Formula	Space group	Case	Method	Remark	Result
ligand-dissociation step Ir(cyclo[CCHCHCHCH])(CO)2* ⟶ Ir(CO)2* + cyclo[CCHCHCHCH]* at the Ir(111) surface	-	-	harmonic transition-state theory on r2SCAN+rVV10//rev-vdW-DF2	the same calculation in rev-vdW-DF2 missed its lab check on barriers; an adsorbate's ring lies on the surface, and has nearly left its metal	log10 of the forward rate constant in s⁻¹ (200 °C) 3.8; log10 of the forward rate constant in s⁻¹ (300 °C) 5.6; log10 of the forward rate constant in s⁻¹ (400 °C) 6.8
bare β-Mo2N(001)	-	ordered monolayer of the carboxylic acid C5H10O2 (R-COOH → RCOO* + ½ H2, R = butyl), 3.69 molecules per nm², 2 per cell	rev-vdW-DF2	not checked against measurements; r2SCAN+rVV10's magnetism here may be an artefact	work function of the uncoated surface 4.13 eV
a-GaZnO (Ga:Zn = 1:5)	-	O atom (of a hydroxyl; neighbours Zn at 2.01 Å (which has 4 O), Zn at 2.04 Å (4 O), Zn at 2.11 Å (4 O); H at 0.992 Å; 0.99 Å from the defect) at interstitial H (charge -1; as a hydroxyl; nearest metals Zn at 2.4 Å, Ga at 2.4 Å, Zn at 2.5 Å, Zn at 2.7 Å and Zn at 2.7 Å)	r2SCAN ΔSCF	a learned potential made the glass; metals trap two of the electrons, and in HSE06 such forms are almost never as stable as charge +1; includes a lasting rearrangement of the glass; without the cell's charged background, about 0.2 eV higher per unit of positive charge	core-level O 1s binding-energy shift (relative to its element's mean in the defect-free film) 0.65 eV
interstitial hydrogen near the Si2N2O/Si(001) heterointerface	-	8.4 Å into the Si from interface 1, bonded to 2 Si at charge +1, bonded to 1 Si at charge -1	HSE06	one site in one model; this method missed its lab check	isotropic Si-29 hyperfine coupling of the atom with the most spin (charge state 0) -117.5 MHz
NO on the Hf/N-terminated (100) surface of HfN	-	-	detailed balance with unit sticking on RPBE//rev-vdW-DF2	the same calculation in rev-vdW-DF2 missed its lab check on binding energies	log10 of the desorption rate constant in s⁻¹ (200 °C) -8.0; log10 of the desorption rate constant in s⁻¹ (300 °C) -3.7; log10 of the desorption rate constant in s⁻¹ (400 °C) -0.6
In-Ga-Zn oxide (amorphous, 5:1:6 metal atomic ratio)	-	Zn atom (bonded to 5 O at 1.97 to 2.20 Å), defect-free, quenched sample 5	HSE06 on r2SCAN geometries	such values missed their lab check; a learned potential made the glass	quadrupole coupling C_Q of ⁶⁷Zn 7.4 MHz
CuAl	C2/m	N at a vacancy of Cu near Cu on Al's site, replacing one 4i Al atom whose nearest neighbor is Cu at 2.50 Å, cell with β = 125°	r²SCAN	-	distance from the N defect atom to the nearest Cu site of the perfect lattice 1.41 Å
near-interface O interstitial in the o-Hf0.5Zr0.5O2(100)/a-Al2O3 stack	-	4.1 Å into the amorphous Al2O3 from interface 1, bonded to 3 Al at charge 0, bonded to 3 Al at charge -2, Fermi level at the VBM of orthorhombic Hf0.5Zr0.5O2, against O2 molecules	HISS	one site in one model; its depth differs with its charge; not checked against measurements	formation energy (charge -1) 4.38 eV
amorphous In-Ga-Zn oxide (In:Ga:Zn = 1:2:1)	-	O atom (bonded to 1 In, 2 Ga and 1 Zn; 3.22 Å from the defect) at an O vacancy holding two H (charge 0; as two H on metals; the missing O was bonded to 2 Ga and 1 Zn; nearest metals Ga at 1.7 Å, Zn at 2.6 Å, Ga at 2.6 Å, Ga at 3.1 Å and Ga at 3.1 Å)	r²SCAN	such values missed their lab check; a learned potential made the glass; includes a lasting rearrangement of the glass; the sign means little, as η is near 1	quadrupole coupling C_Q of ¹⁷O 0.92 MHz; field-gradient asymmetry η 0.99
Rh	Fm-3m, No. 225	randomly distributed Nb_Rh substitutional defects, 2.9 per 100 lattice sites	PBEsol	-	root-mean-square displacement of the atoms from their lattice sites 0.02 Å; largest principal strain against the perfect crystal at equal volume (in any cell, uncertain by up to 2 points) 0.1 %
a-SiO2 (4.1 OH/nm²)	-	gain peak (mostly the wag of CH2 bonded to two C) in the infrared difference spectrum (after less before, reacting groups only, field normal to the surface, 20 cm-1 line width) of the step O-H* + O-Si(nPr)Cl2* → (O)2Si(nPr)Cl* + HCl (earlier: Si(nPr)Cl3 binds at O-H and loses Cl as HCl), 1.5 nm² cell	r2SCAN+rVV10	not checked against measurements; one small patch, and a learned potential made the glass; the product may have lower forms	infrared intensity gained (per cell, as that of one line of the same height) 1.3 km/mol
aniline adsorbed on hydroxylated α-Al2O3(0001), with 5.1 terminal OH and 5.1 bridging OH per nm²	-	coverage 0.73 per nm², intact	HSE06-D3//r2SCAN+rVV10	not checked against measurements; at best metastable, as a reacted form is lower in r2SCAN+rVV10; a bond of the surface opens	adsorption energy (negative if bound) -1.21 eV
vacant C site near the interface of Al2O3 on 4H-SiC(0001)	-	4.0 Å into the 4H-SiC from interface 1, the Si face, (0001), of 4H-SiC against Al2O3, at a site bonded to 4 Si	TASK	one site in one model; the same calculation in HSE06 missed its lab check	transition level above valence band of 4H-SiC (+2/+1) 1.26 eV; transition level above valence band of 4H-SiC (+1/0) 1.31 eV; transition level above valence band of 4H-SiC (0/-1) 2.56 eV; transition level above valence band of 4H-SiC (-1/-2) 2.41 eV
gaseous ScH(iPr)2	-	name: hydridodiisopropylscandium	G0W0@ωB97X-D3(BJ)//ωB97X-D3(BJ)	not checked against measurements	binding energy of occupied level 1 (counted from the highest, with levels of like energy grouped) 7.8 eV; binding energy of occupied level 2 (counted from the highest, with levels of like energy grouped) 7.9 eV; binding energy of occupied level 3 (counted from the highest, with levels of like energy grouped) 8.8 eV; binding energy of occupied level 4 (counted from the highest, with levels of like energy grouped) 12.3 eV; binding energy of occupied level 5 (counted from the highest, with levels of like energy grouped) 12.4 eV; binding energy of occupied level 6 (counted from the highest, with levels of like energy grouped) 14.0 eV
AlN	-	Li–Ge defect pair (Li_{Al}–Ge_{Al}), charge 0, spin 1/2, about Cs symmetry, nucleus: N with 4 Al at 1.89 to 1.91 Å, 2.88 Å from the atom with the most spin, mean of 2 alike	HSE06	-	net p spin on the atom (in its PAW sphere) 0.032 electrons
NiSi2	Fm-3m	Ge on Si's site, rich limits set by the pure elements or spontaneous vacancies, ignoring other compounds	PBEsol on r2SCAN geometries	not checked against measurements	solution energy (Ni-rich, Ge from bulk Ge) -0.19 eV; solution energy (Si-rich, Ge from bulk Ge) 0.49 eV